First-principles data

With r2SCAN+rVV10, we obtain for BTe [R-3m, No. 166] a B phonon band center of 566 cm-1 and a Te phonon band center of 137 cm-1.

With r2SCAN, we obtain for strontium pyroantimonate [Imma, No. 74] a frequency ω of the strongest infrared-active mode of 647 cm-1, a highest infrared intensity among the vibrational modes of 1121 km/mol, an IR intensity summed over all modes of 8013 km/mol and a maximum polar LO phonon wavenumber of 753 cm-1.

With r2SCAN+rVV10, we obtain for MgCdTe2 [Cm, No. 8] a Mg phonon band center of 229 cm-1, a Cd phonon band center of 94 cm-1 and a Te phonon band center of 100 cm-1.

With r2SCAN, we obtain for CaLaGa3OS6 [P2_1, No. 4] a second-order elastic constant C46 of 0.5 GPa.

With r2SCAN, we obtain for ZnSnAsP [R3m, No. 160] (remark: without LO-TO splitting) a highest-frequency Γ mode without LO–TO splitting of 331 cm-1.

Calculations on electrons in claudetite (As2O3) [P21/c] with HSE06 + SOC yield a Seebeck coefficient S at T = 900 K and doping concentration 1e+18 cm⁻³ of -700 uV/K, a Seebeck coefficient S at T = 900 K and doping concentration 1e+19 cm⁻³ of -502 uV/K, a Seebeck coefficient S at T = 900 K and doping concentration 1e+20 cm⁻³ of -307 uV/K and a Seebeck coefficient S at T = 900 K and doping concentration 1e+21 cm⁻³ of -134 uV/K.

Calculations on ZnBeTe2 [Pna2_1, No. 33] with r2SCAN+rVV10 and r2SCAN yield a peak center of the strongest Raman line of 136 cm-1, an area % of the strongest Raman peak of 37, a Raman efficiency (strongest line) of 460 ×10⁻⁹ per cm per sr, a sum of the scattering efficiencies of all Raman lines of 1200 ×10⁻⁹ per cm per sr and a mean optical dielectric constant of 7.30.

Calculations on Sr3BiAs [Pmmn] with r2SCAN+rVV10 (remark: without LO-TO splitting) yield a highest-frequency Γ mode without LO–TO splitting of 166 cm-1.

Calculations on CoV2S6 [C2/m, No. 12] with r2SCAN+rVV10 yield a F_vib(50 K) of 49 meV per atom, a F_vib(100 K) of 47 meV per atom, a F_vib(200 K) of 36 meV per atom, a F_vib(298 K) of 16 meV per atom, a F_vib(600 K) of -84 meV per atom and a F_vib(1000 K) of -276 meV per atom.

With r2SCAN, we obtain for La2Cu2O5 [P42/m] (at 300 K) a median mean free path (MFP) of heat-conducting phonons of 59 nm, a median speed of heat-carrying phonons of 3.3 km/s and a median phonon lifetime (heat-carrying modes) of 16 ps.

Calculations on n-type conduction in In3SbS6 [P2_1/m, No. 11] with r2SCAN + SOC yield a Seebeck coefficient S at T = 300 K and doping concentration 1e+18 cm⁻³ of -561 uV/K, a Seebeck coefficient S at T = 300 K and doping concentration 1e+19 cm⁻³ of -363 uV/K, a Seebeck coefficient S at T = 300 K and doping concentration 1e+20 cm⁻³ of -174 uV/K and a Seebeck coefficient S at T = 300 K and doping concentration 1e+21 cm⁻³ of -50 uV/K.

With r2SCAN, we obtain for Sc3InS6 [R3] a F_vib(50 K) of 39 meV per atom, a F_vib(100 K) of 36 meV per atom, a F_vib(200 K) of 22 meV per atom, a F_vib(298 K) of -3 meV per atom, a F_vib(600 K) of -120 meV per atom and a F_vib(1000 K) of -335 meV per atom.